ωB97X-D3(BJ) gives gaseous Mo(CO)5(SMe2) (name: pentacarbonyl(dimethyl sulfide)molybdenum) a largest C-Mo-S angle of 179 degrees.